Calculated properties

Compound & Space group & Case & Theory & Remark & Result \\
\hline
C & No. 227 & molybdenum on a lattice site (Mo$_\text{C}$), defect charge +2, Mo in a relaxed off-site position, scattering by free carriers excluded & HSE06 (partly with r²SCAN force constants) + T-matrix and Boltzmann transport & the same calculation in r2SCAN missed its lab check on dopants that give free carriers; rough, as it's largely extrapolated to long waves; from a small supercell, whose images affect the defect strongly & lattice thermal conductivity at 300 K for a defect concentration of 1 × 10²¹ cm⁻³ 131 W m-1 K-1 \\
OH-terminated α-cristobalite SiO$_2$(101) with 4.9 single Si-OH groups per nm² & - & band of the O-H stretch of hydrogen-bonded OH bonded to Si (one mode per cell) at the reacting site after the step O-HfCl3* + iPrOH → O-HfCl2(OiPr)* + HCl (earlier: HfCl4 binds at O-H and loses Cl as HCl), 1.6 nm² supercell & r²SCAN+rVV10 & such values missed their lab check in r2SCAN+rVV10; the product may have lower forms & harmonic frequency 3565 1/cm; harmonic frequency ω of the deuterated analog (D for H) 2598 1/cm \\
gaseous Ir(acac)(C2H4) & - & name: (acetylacetonato)(ethylene)iridium & binary-encounter-Bethe (BEB) theory on G0W0 levels//ωB97X-D3(BJ) & not checked against measurements & total electron impact ionisation cross-section at 50 eV 29.6 Å²; total electron impact ionisation cross-section at 70 eV 31.0 Å²; total electron impact ionisation cross-section at 100 eV 30.1 Å²; total electron impact ionisation cross-section at 200 eV 24.0 Å²; total electron impact ionisation cross-section at 500 eV 14.2 Å²; total electron impact ionisation cross-section at 1000 eV 8.61 Å² \\
cubic BN (F-43m) with C on 3.12% of the N sites (2.7×10²¹ cm⁻³) & - & periodic array of neutral dopants, at the undoped r2SCAN lattice, site symmetry -43m, no spin-orbit coupling & LAK on r²SCAN geometries & not checked against measurements; another form is close in energy, and other methods may prefer it & dopant-induced shift of the lowest CBM sublevel 0.079 eV; lowest-sublevel spectral weight of the split conduction band minimum (CBM) 67 %; energy shift on doping of the second-lowest component of the split conduction band minimum 0.185 eV; fraction of conduction-band-edge spectral weight in the second lowest of the split levels 33 % \\